First-principles data

rSCAN gives a neutral Al antisite on the As site (Al_As) (next to 3 Al and 1 Ga) in Al3 As3 Ga1 P1 in R3m (32 atoms/cell) a net μ_spin per cell of 0.006 μB and a maximum local spin moment of 0.000 μB.

SevenNet-0 (machine-learned potential) gives Al2 As4 In4 P1 Sb1 in P1 a bulk modulus B of 49 GPa.